When Al3B3P4As2 [P3m1] is calculated with DFT-PBEsol, the G_VRH is 64.18 GPa, the polycrystalline Young's modulus (Hill) is 159.3 GPa, the single-crystal elastic constant C11 is 186.1 GPa, the single-crystal elastic constant C12 is 48.37 GPa, the single-crystal elastic constant C13 is 50.89 GPa and the single-crystal elastic constant C33 is 262.1 GPa.
When the Cr-Ni-Zn compound CrNi3Zn2 [P4/mmm] is calculated with hybrid DFT (HSE06), the theoretical band gap Eg is 0.00 eV.
We ran DFT-PBEsol on the Mg-Ag-Hg compound Mg2AgHg3 [R-3m] and found that its B0 is 64 GPa.
We ran rMS-RPBEl on calcium ferrite-type strontium indate ((001)-plane biaxial strain: +1.6%, cell clamped out of plane) and found that its theoretical direct band gap is 2.130 eV. In experiments on unstrained SrIn2O4 (tunnel structure, Pnma), the band gap is 3.6 eV.
We ran DFT (r2SCAN) on the gallium aluminum arsenide Ga2AlAs3 [P3m1] (pressurized to 1 GPa) and found that its mean atomic volume is 22.5 Å³/atom.
We ran r²SCAN+rVV10 on ordered Ba0.5Sr0.5PtNi [Imm2] and found that its theoretical band gap Eg is 0.00 eV.
We ran DFT (r2SCAN) on ordered Si0.5Sn0.5 [P63mc] (biaxially strained by -0.5% in the (0001) plane) and found that its lowest ω_opt(Γ) (< 0 if imaginary) is 37.40 cm⁻¹.
We ran hybrid DFT (HSE06) on B3PAsSb [P3m1] and found that its electron effective mass m* is 0.29 m_e.
We ran hybrid DFT (HSE06) on Ti3C2N [I4/mmm] and found that its near-Fermi-level density of states (DOS, window half-width ≈ 0.2 eV) is 0.189 states/eV per atom, its G_VRH is 230.4 GPa, its polycrystalline Young's modulus (Hill) is 546.9 GPa, its single-crystal elastic constant C11 is 591.8 GPa, its single-crystal elastic constant C12 is 139.7 GPa and its single-crystal elastic constant C13 is 140.2 GPa.
When cadmium titanium oxide [R3c] (with the lattice vectors of MgTiO3) is calculated with r²SCAN+D3(BJ), the lowest ω_opt(Γ) (< 0 if imaginary) is 100.1 cm⁻¹, the orientationally averaged electronic relative permittivity εr,∞ is 5.882, the static refractive index n(0) averaged over directions is 2.425 and the double refraction (ne − no) is -0.011.
When LiAgCu [P3m1] is calculated with DFT-PBEsol, the mean atomic volume is 14.1 Å³/atom.
We ran optB88-vdW on Ge3S2Se [Immm] and found that its theoretical band gap Eg is 0.17 eV.
We ran DFT (r2SCAN) on Y2Sc2InN5 [R3m] and found that its a is 3.332 angstrom, its cell length c is 40.32 angstrom, its density is 5.818 g/cm^3 and its mean nearest-neighbor separation is 2.328 angstrom.
We ran DFT-PBEsol on Hf2SiAs3 [P-4m2] and found that its ΔEf is -0.80 eV/atom.
When Mg2MoO5 [Cmcm] is calculated with DFT-PBEsol, the largest normal-mode wavenumber at the simulation cell's Brillouin-zone center is 841.7 cm⁻¹.
When BeZn3Te4 [P-43m] (-3% biaxial strain in the (001) plane) is calculated with r²SCAN+rVV10+SOC, the theoretical band gap Eg is 1.76 eV.
We ran AM05 on the Co-Ni-In compound Co2NiIn2 [R3m] (remark: doubtful: it includes the strain energy of another functional's geometry) and found that its ΔEf is 0.19 eV/atom.
When the V-Pd-Zn compound VPd2Zn [Fmmm] is calculated with DFT (r2SCAN), the near-Fermi-level density of states (DOS, window half-width ≈ 0.4 eV) is 0.665 states/eV per atom, the G_VRH is 64.16 GPa, the polycrystalline Young's modulus (Hill) is 169.3 GPa, the largest local spin magnetic moment μ_spin is 2.147 Bohr magnetons, the Poisson's ratio from the Hill-averaged bulk and shear moduli is 0.319 and the aggregate compressional wave velocity VP is 5.035 km s⁻¹.
We ran vdW-DF3-opt1 on the barium aluminum selenide Ba2Al2Se5 [P-3m1] and found that its B0 is 44 GPa.
When L21 AlCo2Cr ((001)-plane biaxial strain: +2%, cell clamped out of plane) is calculated with PET-OMat-S (machine-learned potential), the total energy per atom referenced to zero strain is 12.15 meV atom⁻¹ and the average in-plane stress (tensile positive) is 8.102 GPa.
We ran PET-OMAD-S (machine-learned potential) on the Ba-Ag-Al compound Ba2Ag2Al [Immm] (remark: without LO-TO splitting) and found that its maximum zone-center phonon frequency (no LO-TO splitting) is 243 cm⁻¹.
We ran BEEF-vdW on TlNa2PSe4 [I-42m] and found that its ΔEf is -0.63 eV/atom.
When the Pt-Rh-Cu-Al compound PtRhCuAl3 [I4/mmm] is calculated with HSEsol, the mean atomic volume is 13.3 Å³/atom.
We ran DFT-PBEsol on Y4Sc2C3 [C2/m] and found that its lowest ω_opt(Γ) (< 0 if imaginary) is 125.7 cm⁻¹.